DFT results

Compound, Symmetry, System, Method, Remark, Result
Ni7Co, Fm-3m, "(001) biaxial strain, ε∥ = -1.5%, ε⊥ = 0", MEAM (force field), -, ΔE vs. the undeformed cell 6.897 meV atom⁻¹; mean biaxial stress (tension positive) -6.987 GPa
NiOF3, C2/m, -, DFT (LDA), -, average volume per atom 10.5 Å3/atom
TaLaBa2O6, R-3, biaxially strained by -0.5% in the (11-20) plane, DFT-HSE06, "doubtful: the cells may differ in a second way, such as a distortion that only some of them made, so their differences needn't come from the stated change", minimum first-shell distance around Ba 2.694 Å; first-shell Ba bond distance (max.) 2.755 Å; ε⊥ (normal to the (11-20) plane) 0.497 %
Mo4Co3AlNb8, Pm-3m, -, MACE-MPA-0 (machine-learned potential), without LO-TO splitting, top zone-centre optical mode 314 1/cm
Ta2Sr3O3S4, P63, -, SevenNet-0 (machine-learned potential), -, C44 22.05 GPa; ν_VRH 0.327; polycrystalline longitudinal sound velocity 3.749 km/s; transverse acoustic velocity vT in polycrystalline form 1.902 km/s; ΘD (elastic) 229.0 K
HfSbTe4, P-3m1, ordered C2/m structure with 0% unlike-atom pairs, PET-OMAD-S (machine-learned potential), doubtful: it includes the strain energy of another functional's geometry, energy per atom referenced to the C2/m-ordered phase with 67% unlike pairs 9.850 meV atom⁻¹
Co2PtCu2Al3, Pmm2, -, MACE-MPA-0 (machine-learned potential), -, K0 169 GPa
Ni9Co2Fe, P4/mmm, pressurized to 4 GPa, optPBE-vdW, -, density of states within about 0.4 eV of the Fermi energy 1.283 states/eV per atom; spin polarization near the Fermi level -70.58 %; highest spin moment of any atom 2.785 μ_B